DFT (r2SCAN) gives Y6Ru5In in Cmmm, #65 an electrons per atom (filled shells, In 5p) of 2.2 and a band centre from the Fermi level (filled shells, In 5p) of -2.14 eV.
DFT (r2SCAN) gives AgPdPtF6 in P42nm, #102 an electrons per atom (filled shells, F 2p) of 5.6 and a band centre from the valence band top (filled shells, F 2p) of -5.88 eV.
DFT (r2SCAN) gives Y2Ni5Ga4 in Fmmm an electrons per atom (filled shells, Y 4d) of 2.0, a band centre from the Fermi level (filled shells, Y 4d) of -2.70 eV, an electrons per atom (filled shells, Ni 3d) of 8.9, a band centre from the Fermi level (filled shells, Ni 3d) of -2.10 eV, an electrons per atom (filled shells, Ga 4s) of 1.2 and a band centre from the Fermi level (filled shells, Ga 4s) of -7.11 eV.
DFT (r2SCAN) gives SrCu3Zn in Imma an electrons per atom (filled shells, Cu 3d) of 9.8, a band centre from the Fermi level (filled shells, Cu 3d) of -3.12 eV, an electrons per atom (filled shells, Zn 3d) of 10 and a band centre from the Fermi level (filled shells, Zn 3d) of -7.47 eV.
DFT (r2SCAN) gives LaCuAl4Ge2 in R-3m, #166 an electrons per atom (filled shells, Al 3p) of 2.1, a band centre from the Fermi level (filled shells, Al 3p) of -4.16 eV, an electrons per atom (filled shells, Ge 4s) of 1.2, a band centre from the Fermi level (filled shells, Ge 4s) of -9.07 eV, an electrons per atom (filled shells, Ge 4p) of 3.1 and a band centre from the Fermi level (filled shells, Ge 4p) of -3.13 eV.
r²SCAN+rVV10 predicts that YSb3Te6 in P21/m, #11 has an electrons per atom (filled shells, Te 5p) of 4.3 and a band centre from the valence band top (filled shells, Te 5p) of -2.77 eV.
r²SCAN+rVV10 predicts that Rb2Ag2PdCl6 in C2/m has an electrons per atom (filled shells, Rb 4p) of 6.0, a band centre from the valence band top (filled shells, Rb 4p) of -9.41 eV, an electrons per atom (filled shells, Ag 4d) of 9.9, a band centre from the valence band top (filled shells, Ag 4d) of -2.05 eV, an electrons per atom (filled shells, Pd 4d) of 8.8 and a band centre from the valence band top (filled shells, Pd 4d) of -2.00 eV.
r²SCAN+rVV10 gives RbKPtSe2 in Imm2, #44 an electrons per atom (filled shells, Rb 4p) of 6.0, a band centre from the valence band top (filled shells, Rb 4p) of -11.25 eV, an electrons per atom (filled shells, K 3p) of 6.0, a band centre from the valence band top (filled shells, K 3p) of -14.31 eV, an electrons per atom (filled shells, Pt 5d) of 8.8 and a band centre from the valence band top (filled shells, Pt 5d) of -2.52 eV.
DFT (r2SCAN) gives Ce3NiPt2InSn2 in Amm2, #38 an electrons per atom (filled shells, Pt 5d) of 8.9, a band centre from the Fermi level (filled shells, Pt 5d) of -3.57 eV, an electrons per atom (filled shells, In 5s) of 1.1, a band centre from the Fermi level (filled shells, In 5s) of -5.63 eV, an electrons per atom (filled shells, In 5p) of 2.1 and a band centre from the Fermi level (filled shells, In 5p) of -2.43 eV.
r²SCAN+rVV10 gives Rb5Te2I2 in Cmce, #64 an electrons per atom (filled shells, Rb 4p) of 6.0, a band centre from the valence band top (filled shells, Rb 4p) of -11.58 eV, an electrons per atom (filled shells, Te 5s) of 1.9, a band centre from the valence band top (filled shells, Te 5s) of -9.63 eV, an electrons per atom (filled shells, Te 5p) of 5.1 and a band centre from the valence band top (filled shells, Te 5p) of -1.18 eV.
DFT (r2SCAN) predicts that BaAu2Ga5 in Immm, #71 has an electrons per atom (filled shells, Ba 5p) of 5.9, a band centre from the Fermi level (filled shells, Ba 5p) of -13.78 eV, an electrons per atom (filled shells, Au 5d) of 9.5, a band centre from the Fermi level (filled shells, Au 5d) of -5.48 eV, an electrons per atom (filled shells, Ga 4s) of 1.3 and a band centre from the Fermi level (filled shells, Ga 4s) of -6.16 eV.
DFT (r2SCAN) gives Y4MnS7 in Cm an electrons per atom (filled shells, Y 4d) of 1.7, an electrons per atom (filled shells, Mn 3d) of 5.3, a band centre from the valence band top (filled shells, Mn 3d) of -2.49 eV, an electrons per atom (filled shells, S 3p) of 4.8 and a band centre from the valence band top (filled shells, S 3p) of -2.49 eV.